First-principles data

Ti-substituted 4H-SiC (P63mc, 6.25% of C atoms replaced, dopant density 3.0×10²¹ cm⁻³), neutral impurity under periodic boundary conditions, cubic-like (k) site surrounded by 4 Si, site-symmetry group m (C_s), cell held at the undoped r2SCAN lattice, without spin-orbit coupling by TASK on r2SCAN geometries (remark: not checked against measurements; the structure may be peculiar to so small a cell) => calculated mean energy of the lowest Ti d level in the gap (above the valence band edge) 0.920 eV, calculated bottom of the lowest Ti d level in the gap (above the valence band edge) 0.52 eV, calculated top of the lowest Ti d level in the gap (above the valence band edge) 1.23 eV, filling of the lowest Ti d level in the gap 100 %, share on Ti of the lowest Ti d level in the gap 37 %
4H-SiC (P63mc) with Ti on 2.78% of the C sites (1.3×10²¹ cm⁻³), periodic array of neutral dopants, site beside 4 Si (quasi-cubic), at the undoped r2SCAN lattice, site symmetry m, no spin-orbit coupling by r2SCAN (remark: not checked against measurements) => calculated mean energy of the lowest Ti d level in the gap (above the valence band edge) 1.17 eV, calculated bottom of the lowest Ti d level in the gap (above the valence band edge) 0.90 eV, calculated top of the lowest Ti d level in the gap (above the valence band edge) 1.41 eV, filling of the lowest Ti d level in the gap 100 %, share on Ti of the lowest Ti d level in the gap 46 %